We ran DFT-r2SCAN on GaNbO4 (P2/c) and found that its nearest-neighbour Nb–O distance is 1.89 Å and its nearest-neighbour Ga–O distance is 1.94 Å.
When trigonal SrPtIrO₆ (#149) is calculated with DFT-r2SCAN, the nearest-neighbour Ir–O distance is 1.94 Å, the nearest-neighbour Pt–O distance is 2.00 Å and the nearest-neighbour Sr–O distance is 2.51 Å.
When orthorhombic N₂O₃ (nitrous anhydride) (#19) is calculated with r²SCAN+rVV10, the nearest-neighbour N–O distance is 1.12 Å.
When tetragonal BaFe₂Se₄ (#87) is calculated with DFT-r2SCAN, the nearest-neighbour Fe–Se distance is 2.35 Å and the nearest-neighbour Ba–Se distance is 3.44 Å.
We ran DFT-r2SCAN on hexagonal Ti₅P₃ (#193) and found that its nearest-neighbour Ti–P distance is 2.46 Å and its smallest titanium–titanium separation d_min is 2.52 Å.
When cinnabar-type mercuric selenide (#154) is calculated with r²SCAN+rVV10, the nearest-neighbour Hg–Se distance is 2.52 Å.
When ZrGe2O6 (C2/c) is calculated with DFT-r2SCAN, the nearest-neighbour Ge–O distance is 1.73 Å and the nearest-neighbour Zr–O distance is 1.97 Å.
When double perovskite Ba₂CdReO₆ is calculated with DFT-r2SCAN, the nearest-neighbour Re–O distance is 1.92 Å, the nearest-neighbour Cd–O distance is 2.25 Å and the nearest-neighbour Ba–O distance is 2.95 Å.
We ran DFT-r2SCAN on orthorhombic Y₂WO₆ (yttrium oxytungstate) (#19) and found that its nearest-neighbour W–O distance is 1.85 Å and its nearest-neighbour Y–O distance is 2.23 Å.
When rhombohedral Sr₇Sn(BO₃)₆ (#148) is calculated with DFT-r2SCAN, the nearest-neighbour B–O distance is 1.36 Å, the nearest-neighbour Sn–O distance is 2.06 Å and the nearest-neighbour Sr–O distance is 2.49 Å.
When CrVMo2O6 (R3) is calculated with r²SCAN+U, the nearest-neighbour Cr–O distance is 1.98 Å, the nearest-neighbour V–O distance is 1.99 Å and the nearest-neighbour Mo–O distance is 2.11 Å.
When tetragonal RbLaMo₂O₈ (#126) is calculated with DFT-r2SCAN, the nearest-neighbour Mo–O distance is 1.77 Å, the nearest-neighbour La–O distance is 2.51 Å and the nearest-neighbour Rb–O distance is 3.06 Å.